DFT results

We ran PBEsol+D3(BJ) on Al2Sn2Si2O11 in P-1 (remark: doubtful: it includes the strain energy of another functional's geometry) and found that its energy of mixing from Al2Si4O11 and Al2Sn4O11 in the P-1 structure is 134.7 meV/atom.